Simulation summary

Task: estimate the r2SCAN with HSE06 band edges result for interstitial H in NaSi in C2/c (remark: further charges may be stable).
Answer: transition level ε(+/-) measured from the VBM 1.04 eV and transition level ε(+/-) measured down from the CBM 0.64 eV

Task: estimate the DFT (r2SCAN) result for a (101) slab of tetragonal hafnium platinum indium antimonide Hf₂Pt₂InSb in #122 (outermost layer Pt, subsurface HfSb, from the bulk band edges).
Answer: conduction band minimum below the vacuum level 3.5 eV

Task: estimate the DFT (r2SCAN) result for a (100) slab of cubic bismuth tin oxide Bi₁₂SnO₂₀ in #197 (outermost layer 2 O, subsurface 2 O and 4 Bi, from the bulk band edges).
Answer: conduction band minimum below the vacuum level 2.0 eV

Q: What does hybrid DFT (HSE06) give for a V_Zr center in orthorhombic SrZrO₃ (strontium zirconium oxide) in #62?
A: The transition level ε(4+/3+) measured from the VBM is 1.17 eV, the transition level ε(4+/3+) measured down from the CBM is 4.14 eV, the transition level ε(0/4-) measured from the VBM is 1.72 eV and the transition level ε(0/4-) measured down from the CBM is 3.59 eV.

Task: estimate the r2SCAN with HSE06 band edges result for an Al_Si center in tetragonal Zn₂SiO₄ (zinc orthosilicate) in #122 (growth conditions most conducive to defect formation) (remark: further charges may be stable).
Answer: E_form at the VBM (q = +1) 2.86 eV, E_form at the VBM (q = 0) 2.21 eV and E_form at the VBM (q = -1) 3.85 eV

Q: What does DFT (r2SCAN) give for tetragonal Mn-Pt compound Mn₃Pt in #115?
A: The E_f is -0.5 eV per atom.

Q: What does r2SCAN on a learned potential's paths give for migration of the lanthanum interstitial in monoclinic lanthanum niobium oxide La₅Nb₂O₁₂ in #12 (ion charge: 3, path: the easiest)?
A: The migration barrier Em is 1.91 eV.

Q: What does r2SCAN+rVV10 give for a (100) slab of tetragonal ordered Mg₀.₅Cd₀.₅Te in #115 (outermost layer half a plane of CdTe, subsurface MgTe)?
A: The E_surf is 0.5 J/m².

Q: What does DFT (r2SCAN) give for a neutral V_O center in orthorhombic BaSi₂O₅ (barium disilicate) in #62 (Wyckoff position 8d at (0.22, 0.05, 0.35), in the O-rich limit)?
A: The defect formation energy is 5.6 eV.

Task: estimate the DFT (r2SCAN) result for a (011̄2) slab of rhombohedral CaSc₃(BO₃)₄ in #155 (outermost layer O, subsurface CaBO (out of CaScB₂O₂) and O).
Answer: work function 6.2 eV

Q: What does hybrid DFT (HSE06) give for an Oᵢ center in tetragonal lanthanum molybdenum oxide La₂MoO₆ in #142?
A: The transition level ε(2+/0) measured from the VBM is 0.97 eV, the transition level ε(2+/0) measured down from the CBM is 3.03 eV, the transition level ε(0/2-) measured from the VBM is 2.40 eV and the transition level ε(0/2-) measured down from the CBM is 1.60 eV.

Task: estimate the r2SCAN+rVV10 with HSE06 band edges result for a F_S center in hexagonal WMoSe₂S₂ in #187.
Answer: spectral width of the emission at room temperature (e⁻ capture, initial q = +1) 0.36 eV